We ran DD-PBE0 on HSE06 geometries on P on the N site in AlN (charge +1, spin 1/2, about C3v symmetry, nucleus: Al with 4 N at 1.86 to 1.92 Å, 4.79 Å from the atom with the most spin, mean of 3 alike) (remark: the isotropic part lacks core polarization) and found that its ²⁷Al isotropic hyperfine coupling constant is 3.96 MHz and its b(²⁷Al) = (A∥ − A_iso)/2 is 1.44 MHz.

When the N-N pair (N_O–N_O) in sapphire (Al2O3) (charge -1, spin 1/2, about C1 symmetry, nucleus: Al with 5 O at 1.87 to 1.98 Å and 1 N at 1.99 Å, 4.58 Å from the atom with the most spin) is calculated with r2SCAN on HSE06 geometries (remark: the isotropic part lacks core polarization), the ²⁷Al isotropic hyperfine coupling constant is 53.4 MHz and the b(²⁷Al) = (A∥ − A_iso)/2 is 5.96 MHz.

When the Al-vacancy pair (Al_Si–V_O) in alpha-quartz SiO2 (charge 0, spin 1/2, about C1 symmetry, nucleus: Al with 3 O at 1.67 to 1.69 Å, part of the defect, 3.09 Å from the atom with the most spin) is calculated with DD-PBE0 on HSE06 geometries (remark: this charge is never the stable one; the isotropic part lacks core polarization), the ²⁷Al isotropic hyperfine coupling constant is 51.1 MHz and the b(²⁷Al) = (A∥ − A_iso)/2 is 7.57 MHz.

When Al on Si's site next to Zn on Si's site in diamond cubic Si [Fd-3m] (charge 0, spin 1/2, about Cs symmetry, nucleus: Al with 3 Si at 2.40 to 2.41 Å and 1 Zn at 2.88 Å, part of the defect, 4.02 Å from the atom with the most spin) is calculated with r2SCAN on HSE06 geometries (remark: the cell is far too small for this state; the isotropic part lacks core polarization), the ²⁷Al isotropic hyperfine coupling constant is -3.68 MHz and the b(²⁷Al) = (A∥ − A_iso)/2 is 2.40 MHz.

We ran DD-PBE0 on HSE06 geometries on Al on the Ti site in rutile (TiO2) (charge +1, spin 1, about Cs symmetry, nucleus: Al with 6 O at 1.87 to 1.95 Å, part of the defect, 1.95 Å from the atom with the most spin) (remark: the isotropic part lacks core polarization) and found that its ²⁷Al isotropic hyperfine coupling constant is -18.5 MHz and its b(²⁷Al) = (A∥ − A_iso)/2 is -0.53 MHz.

We ran PBEsol on HSE06 geometries on the Al-H pair (Al_Hf–H_i) in monoclinic HfO2 (charge +1, spin 1/2, about C1 symmetry, nucleus: Al with 6 O at 1.87 to 2.18 Å, part of the defect, 2.93 Å from the atom with the most spin) (remark: a lower, rearranged state exists; the isotropic part lacks core polarization) and found that its ²⁷Al isotropic hyperfine coupling constant is -0.05 MHz and its b(²⁷Al) = (A∥ − A_iso)/2 is 0.41 MHz.